With PBE, we obtain for AlC2GeSc4 (P-6m2, #187) an a-axis lattice constant of 3.303 Å, a cell length c of 14.56 Å, a mass density of 3.663 g/cm3, an average distance from each atom to its closest neighbor of 2.472 Å, a shortest Sc nearest-neighbour distance of 2.273 Å and a first-shell Sc bond distance (max.) of 2.273 Å.

With PBEsol, we obtain for HgMgS2 (P-4m2, #115) an a-axis lattice constant of 4.113 Å, a cell length c of 5.653 Å, a mass density of 5.018 g/cm3, an average distance from each atom to its closest neighbor of 2.472 Å, a shortest Mg nearest-neighbour distance of 2.447 Å and a first-shell Mg bond distance (max.) of 2.447 Å.